Calculated properties

PBEsol run on Sr4PbS5 [No. 139] finished: bulk modulus K = 55 GPa
PBEsol run on WPt4Al3 [No. 123] finished: bulk modulus K = 231 GPa
PET-MAD-S 1.6 (machine-learned potential) run on LuAgF4 [No. 123] finished: bulk modulus K = 94 GPa
MACE-MPA-0 (machine-learned potential) run on Hf4Ir4Bi3Sb [No. 215] finished: bulk modulus K = 149 GPa
PBEsol run on TaTi3Si4 [Pmm2] finished: bulk modulus K = 159 GPa
PBEsol run on Fe3Co4Ge [No. 123] finished: bulk modulus K = 211 GPa
PBEsol run on H4SnNI3 [No. 146] finished: bulk modulus K = 14 GPa
PBEsol run on Cd2ZnSeTe2 [No. 36] finished: bulk modulus K = 48 GPa
PBEsol run on Cr3MoRu2 [No. 166] finished: bulk modulus K = 284 GPa
PBEsol run on CuAl4GaO8 [No. 160] finished: bulk modulus K = 200 GPa
PBEsol run on SrPd2Ga3 [No. 191] finished: bulk modulus K = 96 GPa
PBEsol run on Mg3MoW2Rh6 [No. 65] finished: bulk modulus K = 177 GPa
PBEsol run on CdZn4SeTe4 [No. 44] finished: bulk modulus K = 51 GPa
PET-OMAD-S (machine-learned potential) run on GaAl3P3As [Pm] finished: bulk modulus K = 77 GPa
SevenNet-0 (machine-learned potential) run on CdBe6S7 [R3m] finished: bulk modulus K = 86 GPa
HSE06 run on HfCuZn2 [No. 216] finished: bulk modulus K = 116 GPa